Relaxed structures from a DFT study of AlCl3 adsorbed on Al-terminated RuAl(100) precovered with 11.2 CO per nm²

They can include metastable forms and reference structures, such as a clean host or a free molecule. Learned potentials proposed many of the starting structures, and made any amorphous part.

A slab (Al49C12Cl3O12Ru36), relaxed in rev-vdW-DF2 with the first 48 atoms held:
112
Lattice="10.7907 0 0 -4.1503 9.9606 0 0 0 27.5" pbc="T T F"
Al 0 0 6
Al 4.15 0.83 6
Al 8.3 1.66 6
Al 1.66 2.49 6
Al 5.81 3.32 6
Al -0.83 4.15 6
Al 3.32 4.98 6
Al 7.471 5.81 6
Al 0.83 6.64 6
Al 4.98 7.471 6
Al -1.66 8.3 6
Al 2.49 9.131 6
Ru 2.075 0.415 7.496
Ru 6.225 1.245 7.496
Ru -0.415 2.075 7.496
Ru 3.735 2.905 7.496
Ru 7.886 3.735 7.496
Ru 1.245 4.565 7.496
Ru 5.395 5.395 7.496
Ru -1.245 6.225 7.496
Ru 2.905 7.056 7.496
Ru 7.055 7.886 7.496
Ru 0.415 8.716 7.496
Ru 4.565 9.546 7.496
Al 0 0 8.993
Al 4.15 0.83 8.993
Al 8.3 1.66 8.993
Al 1.66 2.49 8.993
Al 5.81 3.32 8.993
Al -0.83 4.15 8.993
Al 3.32 4.98 8.993
Al 7.471 5.81 8.993
Al 0.83 6.64 8.993
Al 4.98 7.471 8.993
Al -1.66 8.3 8.993
Al 2.49 9.131 8.993
Ru 2.075 0.415 10.489
Ru 6.225 1.245 10.489
Ru -0.415 2.075 10.489
Ru 3.735 2.905 10.489
Ru 7.886 3.735 10.489
Ru 1.245 4.565 10.489
Ru 5.395 5.395 10.489
Ru -1.245 6.225 10.489
Ru 2.905 7.056 10.489
Ru 7.055 7.886 10.489
Ru 0.415 8.716 10.489
Ru 4.565 9.546 10.489
Al 0.001 0.001 11.981
Al 4.15 0.83 11.981
Al 8.3 1.66 11.982
Al 1.659 2.491 11.981
Al 5.81 3.321 11.981
Al -0.83 4.151 11.982
Al 3.32 4.98 11.981
Al 7.471 5.81 11.981
Al 0.83 6.64 11.982
Al 4.98 7.471 11.981
Al -1.661 8.3 11.982
Al 2.489 9.131 11.981
Ru 2.075 0.415 13.507
Ru 6.225 1.245 13.506
Ru -0.416 2.075 13.507
Ru 3.734 2.905 13.506
Ru 7.886 3.736 13.506
Ru 1.245 4.566 13.508
Ru 5.395 5.398 13.505
Ru -1.245 6.226 13.507
Ru 2.907 7.055 13.506
Ru 7.053 7.884 13.505
Ru 0.415 8.715 13.507
Ru 4.566 9.544 13.505
Al 4.151 0.83 14.857
Al 8.3 1.66 14.857
Al 1.66 2.49 14.857
Al 5.81 3.322 14.853
Al -0.831 4.151 14.858
Al 3.322 4.981 14.856
Al 7.469 5.81 14.858
Al 0.83 6.641 14.858
Al 4.98 7.47 14.866
Al -1.662 8.301 14.856
Al 2.491 9.13 14.853
Al -4.15 9.959 14.854
C 10.77 0.002 16.867
C 4.147 0.822 16.872
C 8.3 1.671 16.872
C 1.659 2.487 16.874
C 5.802 3.305 16.867
C -0.828 4.16 16.875
C 3.309 4.989 16.869
C 7.467 5.806 16.872
C 0.83 6.655 16.874
C 4.992 7.449 16.876
C -1.667 8.303 16.872
C 2.505 9.137 16.865
O 10.756 0.02 18.017
O 4.146 0.818 18.023
O 8.299 1.675 18.023
O 1.657 2.486 18.024
O 5.802 3.284 18.017
O -0.826 4.163 18.025
O 3.289 4.992 18.02
O 7.471 5.803 18.023
O 0.831 6.663 18.025
O 5.002 7.435 18.036
O -1.662 8.305 18.023
O 2.5 9.151 18.016
Cl 5.289 5.076 20.806
Al 5.248 7.158 20.817
Cl 7.045 8.211 20.853
Cl 3.44 8.159 21.073

A slab (Al49C12Cl3O12Ru36), relaxed in rev-vdW-DF2 with the first 48 atoms held:
112
Lattice="10.7907 0 0 -4.1503 9.9606 0 0 0 27.5" pbc="T T F"
Al 0 0 6
Al 4.15 0.83 6
Al 8.3 1.66 6
Al 1.66 2.49 6
Al 5.81 3.32 6
Al -0.83 4.15 6
Al 3.32 4.98 6
Al 7.471 5.81 6
Al 0.83 6.64 6
Al 4.98 7.471 6
Al -1.66 8.3 6
Al 2.49 9.131 6
Ru 2.075 0.415 7.496
Ru 6.225 1.245 7.496
Ru -0.415 2.075 7.496
Ru 3.735 2.905 7.496
Ru 7.886 3.735 7.496
Ru 1.245 4.565 7.496
Ru 5.395 5.395 7.496
Ru -1.245 6.225 7.496
Ru 2.905 7.056 7.496
Ru 7.055 7.886 7.496
Ru 0.415 8.716 7.496
Ru 4.565 9.546 7.496
Al 0 0 8.993
Al 4.15 0.83 8.993
Al 8.3 1.66 8.993
Al 1.66 2.49 8.993
Al 5.81 3.32 8.993
Al -0.83 4.15 8.993
Al 3.32 4.98 8.993
Al 7.471 5.81 8.993
Al 0.83 6.64 8.993
Al 4.98 7.471 8.993
Al -1.66 8.3 8.993
Al 2.49 9.131 8.993
Ru 2.075 0.415 10.489
Ru 6.225 1.245 10.489
Ru -0.415 2.075 10.489
Ru 3.735 2.905 10.489
Ru 7.886 3.735 10.489
Ru 1.245 4.565 10.489
Ru 5.395 5.395 10.489
Ru -1.245 6.225 10.489
Ru 2.905 7.056 10.489
Ru 7.055 7.886 10.489
Ru 0.415 8.716 10.489
Ru 4.565 9.546 10.489
Al 0 0.001 11.981
Al 4.151 0.831 11.981
Al 8.3 1.66 11.982
Al 1.66 2.49 11.981
Al 5.81 3.32 11.982
Al -0.83 4.151 11.981
Al 3.32 4.979 11.981
Al 7.471 5.81 11.981
Al 0.83 6.64 11.981
Al 4.981 7.471 11.981
Al -1.66 8.3 11.981
Al 2.49 9.131 11.981
Ru 2.076 0.415 13.506
Ru 6.226 1.245 13.507
Ru -0.415 2.075 13.506
Ru 3.735 2.905 13.508
Ru 7.886 3.735 13.507
Ru 1.245 4.565 13.507
Ru 5.394 5.397 13.505
Ru -1.246 6.226 13.506
Ru 2.907 7.055 13.505
Ru 7.054 7.885 13.505
Ru 0.415 8.716 13.506
Ru 4.565 9.543 13.505
Al 4.151 0.83 14.857
Al 8.301 1.66 14.857
Al 1.66 2.49 14.857
Al 5.811 3.322 14.856
Al -0.831 4.151 14.857
Al 3.32 4.981 14.858
Al 7.469 5.81 14.855
Al 0.831 6.641 14.853
Al 4.98 7.47 14.866
Al -1.66 8.301 14.856
Al 2.49 9.129 14.856
Al 6.64 9.96 14.853
C 4.161 0.845 16.873
C 8.312 1.655 16.873
C 1.651 2.482 16.873
C 5.832 3.329 16.872
C -0.839 4.148 16.873
C 3.316 4.969 16.872
C 7.481 5.845 16.867
C 0.815 6.638 16.867
C 4.954 7.448 16.876
C -1.65 8.325 16.872
C 2.497 9.137 16.869
C 6.634 9.94 16.864
O 4.166 0.853 18.024
O 8.316 1.651 18.024
O 1.646 2.477 18.024
O 5.843 3.324 18.022
O -0.843 4.149 18.024
O 3.312 4.957 18.023
O 7.502 5.865 18.018
O 0.794 6.634 18.017
O 4.939 7.436 18.036
O -1.646 8.334 18.023
O 2.499 9.154 18.02
O 6.642 9.942 18.015
Cl 5.708 5.369 20.841
Cl 2.593 7.162 20.805
Al 4.676 7.178 20.816
Cl 5.696 8.974 21.082

A slab (Al49C12Cl3O12Ru36), relaxed in rev-vdW-DF2 with the first 48 atoms held:
112
Lattice="10.7907 0 0 -4.1503 9.9606 0 0 0 27.5" pbc="T T F"
Al 0 0 6
Al 4.15 0.83 6
Al 8.3 1.66 6
Al 1.66 2.49 6
Al 5.81 3.32 6
Al -0.83 4.15 6
Al 3.32 4.98 6
Al 7.471 5.81 6
Al 0.83 6.64 6
Al 4.98 7.471 6
Al -1.66 8.3 6
Al 2.49 9.131 6
Ru 2.075 0.415 7.496
Ru 6.225 1.245 7.496
Ru -0.415 2.075 7.496
Ru 3.735 2.905 7.496
Ru 7.886 3.735 7.496
Ru 1.245 4.565 7.496
Ru 5.395 5.395 7.496
Ru -1.245 6.225 7.496
Ru 2.905 7.056 7.496
Ru 7.055 7.886 7.496
Ru 0.415 8.716 7.496
Ru 4.565 9.546 7.496
Al 0 0 8.993
Al 4.15 0.83 8.993
Al 8.3 1.66 8.993
Al 1.66 2.49 8.993
Al 5.81 3.32 8.993
Al -0.83 4.15 8.993
Al 3.32 4.98 8.993
Al 7.471 5.81 8.993
Al 0.83 6.64 8.993
Al 4.98 7.471 8.993
Al -1.66 8.3 8.993
Al 2.49 9.131 8.993
Ru 2.075 0.415 10.489
Ru 6.225 1.245 10.489
Ru -0.415 2.075 10.489
Ru 3.735 2.905 10.489
Ru 7.886 3.735 10.489
Ru 1.245 4.565 10.489
Ru 5.395 5.395 10.489
Ru -1.245 6.225 10.489
Ru 2.905 7.056 10.489
Ru 7.055 7.886 10.489
Ru 0.415 8.716 10.489
Ru 4.565 9.546 10.489
Al 0 0.001 11.981
Al 4.151 0.831 11.981
Al 8.3 1.66 11.981
Al 1.66 2.49 11.981
Al 5.81 3.32 11.981
Al -0.83 4.151 11.982
Al 3.32 4.98 11.981
Al 7.47 5.81 11.981
Al 0.831 6.64 11.981
Al 4.981 7.471 11.982
Al -1.66 8.3 11.981
Al 2.49 9.131 11.981
Ru 2.076 0.413 13.505
Ru 6.225 1.245 13.507
Ru -0.415 2.075 13.506
Ru 3.735 2.905 13.507
Ru 7.886 3.735 13.506
Ru 1.244 4.565 13.507
Ru 5.395 5.395 13.506
Ru -1.245 6.227 13.505
Ru 2.905 7.055 13.506
Ru 7.057 7.886 13.505
Ru 0.413 8.716 13.505
Ru 4.566 9.545 13.507
Al 0.002 0 14.855
Al 4.15 0.829 14.858
Al 8.301 1.659 14.857
Al 1.66 2.489 14.854
Al 5.811 3.32 14.857
Al -0.831 4.151 14.857
Al 3.32 4.98 14.857
Al 7.471 5.811 14.853
Al 0.83 6.642 14.855
Al 4.981 7.47 14.857
Al -1.66 8.301 14.866
Al 2.489 9.13 14.854
C 4.157 0.84 16.872
C 8.299 1.653 16.873
C 1.649 2.496 16.869
C 5.816 3.33 16.873
C -0.845 4.141 16.872
C 3.315 4.98 16.873
C 7.483 5.827 16.864
C 0.81 6.625 16.868
C 4.982 7.455 16.873
C -1.644 8.329 16.876
C 2.498 9.118 16.87
C 6.634 9.941 16.868
O 4.164 0.85 18.023
O 8.297 1.647 18.024
O 1.642 2.51 18.019
O 5.82 3.336 18.024
O -0.851 4.139 18.023
O 3.312 4.978 18.024
O 7.48 5.822 18.015
O 0.803 6.602 18.019
O 4.984 7.45 18.023
O -1.635 8.346 18.036
O 2.512 9.115 18.02
O 6.615 9.928 18.018
Cl 1.807 0.577 20.819
Cl 0.635 8.527 20.821
Al -1.444 8.66 20.818
Cl -2.6 6.95 21.094

A slab (Al49C12Cl3O12Ru36), relaxed in rev-vdW-DF2 with the first 48 atoms held:
112
Lattice="10.7907 0 0 -4.1503 9.9606 0 0 0 27.5" pbc="T T F"
Al 0 0 6
Al 4.15 0.83 6
Al 8.3 1.66 6
Al 1.66 2.49 6
Al 5.81 3.32 6
Al -0.83 4.15 6
Al 3.32 4.98 6
Al 7.471 5.81 6
Al 0.83 6.64 6
Al 4.98 7.471 6
Al -1.66 8.3 6
Al 2.49 9.131 6
Ru 2.075 0.415 7.496
Ru 6.225 1.245 7.496
Ru -0.415 2.075 7.496
Ru 3.735 2.905 7.496
Ru 7.886 3.735 7.496
Ru 1.245 4.565 7.496
Ru 5.395 5.395 7.496
Ru -1.245 6.225 7.496
Ru 2.905 7.056 7.496
Ru 7.055 7.886 7.496
Ru 0.415 8.716 7.496
Ru 4.565 9.546 7.496
Al 0 0 8.993
Al 4.15 0.83 8.993
Al 8.3 1.66 8.993
Al 1.66 2.49 8.993
Al 5.81 3.32 8.993
Al -0.83 4.15 8.993
Al 3.32 4.98 8.993
Al 7.471 5.81 8.993
Al 0.83 6.64 8.993
Al 4.98 7.471 8.993
Al -1.66 8.3 8.993
Al 2.49 9.131 8.993
Ru 2.075 0.415 10.489
Ru 6.225 1.245 10.489
Ru -0.415 2.075 10.489
Ru 3.735 2.905 10.489
Ru 7.886 3.735 10.489
Ru 1.245 4.565 10.489
Ru 5.395 5.395 10.489
Ru -1.245 6.225 10.489
Ru 2.905 7.056 10.489
Ru 7.055 7.886 10.489
Ru 0.415 8.716 10.489
Ru 4.565 9.546 10.489
Al 4.116 0.814 11.941
Al 2.486 9.1 11.938
Al 10.782 0.012 11.987
Al 8.319 1.688 11.968
Al 1.639 2.496 11.976
Al 5.834 3.348 11.973
Al -0.799 4.144 11.972
Al 3.336 4.985 11.982
Al 7.49 5.829 12.001
Al 0.808 6.619 11.978
Al 5.001 7.455 11.971
Al -1.682 8.286 12.006
Ru 6.215 1.206 13.401
Ru 3.704 2.889 13.446
Ru 2.913 7.048 13.459
Ru 0.382 8.703 13.495
Ru 4.544 9.546 13.48
Ru 2.03 0.428 13.646
Ru -0.399 2.094 13.637
Ru 7.937 3.761 13.627
Ru 1.24 4.556 13.583
Ru 5.484 5.406 13.571
Ru -1.253 6.14 13.605
Ru 7.052 7.925 13.552
Al 4.263 0.816 14.817
Al 8.146 1.567 14.839
Al 5.645 3.138 14.785
Al 3.364 4.99 14.816
Al 4.894 7.496 14.849
Al 2.461 9.112 14.816
Al 0.92 6.689 14.859
Al 1.814 2.603 15.028
Al 6.454 9.848 15.042
Al -1.593 8.312 15.066
Al -0.762 4.2 15.171
Al 7.308 6.317 15.343
C 7.236 4.339 15.385
C 1.998 0.525 15.594
C -0.402 1.908 15.573
C -1.423 6.412 15.594
O 6.558 3.655 16.31
O -0.623 2.815 16.489
O -1.875 9.581 16.49
O -1.036 5.467 16.599
C 4.458 1.26 16.793
C 3.813 4.666 16.775
C 1.36 6.403 16.823
C 4.569 7.558 16.843
C 2.189 9.151 16.804
C 7.892 1.678 16.898
C 1.838 2.682 17.071
C 6.338 9.733 17.098
Cl 7.07 6.36 17.849
O 4.653 1.566 17.882
O 4.164 4.549 17.86
O 1.709 6.18 17.892
O 2.068 9.133 17.948
O 7.758 1.589 18.025
O 4.309 7.514 17.963
O 10.382 0.055 18.204
O 1.882 2.485 18.199
Al -1.613 5.888 18.308
Cl -0.789 7.724 18.959
Cl -1.346 4.181 19.494
